Simulation summary

When rock-salt InN is calculated with r²SCAN, the calculated VBM–CBM gap is 0.4 eV. Experiment gives InN (wurtzite, P63mc) a band gap of 0.7 eV (298 K, approximate).
We ran AM05 on Co<sub>2</sub>AlTi in No. 123 and found that its calculated VBM–CBM gap is 0.0 eV.
We ran r2SCAN+rVV10 on Zr<sub>3</sub>SnPb<sub>2</sub>O<sub>9</sub> in No. 123 (on the lattice of Pb2SnTi3O9) and found that its calculated VBM–CBM gap is 2.4 eV.
We ran PBEsol+DMFT on Sn<sub>6</sub>Ni<sub>3</sub>CoY in No. 8 (-3% biaxial strain in the (001) plane) and found that its calculated VBM–CBM gap is 0.0 eV.